## Pt1 Rh1 Si2 Y1 in I-4m2, neutral O_i center, supercell size: 25 atoms, reference: pure elements
r2SCAN+D3(BJ) results
formation energy: -2.30 eV

## hexagonal CdS, Ir_Cd center, 1/18 substitution
PBEsol+SOC results
remark: doubtful: the moment doesn't fit the electron count, so bands are partly filled on this k-mesh
net spin magnetisation per cell: 2.869 Bohr magnetons
largest single-site spin moment (m_max): 1.514 Bohr magnetons
largest magnitude of the atomic orbital moment μL: 0.536 Bohr magnetons

## Al4 La1 in I4/mmm, neutral V_Al center (5-fold site), 25-site supercell, μ_La at the La-rich limit
BEEF-vdW results
formation energy: -0.07 eV

## Pt5 Rh4 in I4/mmm
PET-OMAD-S (machine-learned potential) results
volume per atom: 14.3 Å^3/atom

## Co1 Ge2 O7 Sr2 in P-42_1m, Sb_Co center, 1/4 substitution
r2SCAN results
substitution energy: 2.00 eV

## SrCaGe in P31m, Ba substituting for Sr, 1 in 9
r2SCAN results
a-axis lattice constant: 8.107 Å
lattice constant c: 4.885 Å
average bond length at the dopant site (15 nearest neighbors): 3.802 Å
change in average atomic volume: 1.046 %

## Ba2 Bi2 Sn1 in P4/mbm, (100) surface plane, film thickness 21.0 Å
MGGAC results
remark: doubtful
density of electronic states g(E) within roughly 0.2 eV on either side of the Fermi level: 0.338 states/eV per atom

## In1 Ni6 V1 in P4/mmm, neutral N_i center, supercell size: 32 atoms, reference: pure elements
LDA results
remark: doubtful: it includes the strain energy of another functional's geometry
formation energy: -0.70 eV

## Ba2Al in C2/m, (010) surface, 9.1 Å film
LDA results
remark: doubtful: it includes the strain energy of another functional's geometry
surface energy per unit area: 0.35 J/m^2

## C3 Ge1 Si3 Sn1 in P3m1, neutral Ge_i center, 48 atoms per supercell
r2SCAN+SOC results
remark: doubtful: the cells may differ in a second way, such as a distortion that only some of them made, so their differences needn't come from the stated change
density of electronic states g(E) within roughly 0.4 eV on either side of the Fermi level: 0.103 states/eV per atom

## HfTaNb in P3m1, Ti substituting for Nb, 1 in 9
HSEsol results
density of electronic states g(E) within roughly 0.4 eV on either side of the Fermi level: 0.915 states/eV per atom

## SrIrRhO6 in P312, neutral O vacancy, 27-atom cell
r2SCAN results
mean radial displacement of the defect's first coordination shell (positive outward): -0.013 Å
maximum atomic displacement in the host lattice: 0.264 Å